{"compound": "CH3-functionalized a-SiO2 with 4.1 Si-CH3 sites per nm²", "system": "O atom (in O2; bonded to O, and to Si of the surface) of reacted O3 (split into CH3O (with CH3 from the slab, with no bond to the surface) and O2 (on C and Si)), adsorbed at an areal density of 0.69/nm²", "method": "HSE06 ΔSCF on r2SCAN+rVV10 geometries", "remark": "its lab check passed, but had no case like this; one small patch, and a learned potential made the glass; other products may be lower", "O 1s BE (vs. E_vac of the adsorbate-free surface, one-point calibration to experiment) [eV]": 538.18, "O 1s BE shift from the substrate signal [eV]": 0.90}